Simulation summary

Crystal	Symmetry	System	Theory	Result
Ni₆Co₃Mn	#11	-	MEAM (force field)	Debye temperature from elastic constants 465.8 K
CrMgRbBr₆	#149	-	HSE	calculated E_gap 3.29 eV
Al₄La₃Si₆	#164	-	rev-vdW-DF2	DOS near EF (about ±0.4 eV) 0.329 states/eV per atom
h-boron nitride	-	sheet, 5-layer stack	LDA	cleavage energy 0.16 J m⁻²